Simulation summary

Q: What does HSE06 give for a nearest-neighbor N$_{\mathrm{O}}$–C$_{\mathrm{O}}$ pair in monoclinic zirconium dioxide in P2$_1$/c, No. 14 (charge 0, spin 1/2, on the O site with 4 Zr at a mean 2.21 Å and the O site with 3 Zr at a mean 2.09 Å, about C1 symmetry, nucleus: Zr with 5 O at 2.03 to 2.46 Å, 1 C at 2.13 Å and 1 N at 2.15 Å, 2.15 Å from the atom with the most spin) (remark: this charge is never the stable one; the isotropic part lacks core polarization)?
A: The Zr-91 spin-dipolar hyperfine constant A$_{dip}$ (A∥ = A$_{iso}$ + 2A_dip) is -0.63 MHz.